DFT results

Task: estimate the PET-OMat scaled to r2SCAN, in a cluster expansion on structures that the potential relaxed and DFT didn't result for NdNiAl in P-62m (pair: Al Ni) (remark: or higher).
Answer: disordering temperature by a learned potential's cluster expansion, scaled to DFT 4000 K and temperature of full disorder by a learned potential's cluster expansion, scaled to DFT 4000 K

Q: What does PET-MAD scaled to r2SCAN, in a cluster expansion on structures that the potential relaxed and DFT didn't give for Ag2BeGeSe4 in I-4 (pair: Be Ge)?
A: The disordering temperature by a learned potential's cluster expansion, scaled to DFT is 1850 K, the temperature of full disorder by a learned potential's cluster expansion, scaled to DFT is 1960 K, the share of antisites at 1000 K by a learned potential's cluster expansion, scaled to DFT is 0.0 % and the ordering energy by a learned potential's cluster expansion, scaled to DFT is 46 meV per atom.

Task: estimate the PET-OMATPES scaled to r2SCAN, in a cluster expansion on structures that the potential relaxed and DFT didn't result for L12 FeNi3.
Answer: disordering temperature by a learned potential's cluster expansion, scaled to DFT 1580 K, temperature of full disorder by a learned potential's cluster expansion, scaled to DFT 1660 K, share of antisites at 1000 K by a learned potential's cluster expansion, scaled to DFT 1.2 % and ordering energy by a learned potential's cluster expansion, scaled to DFT 80 meV per atom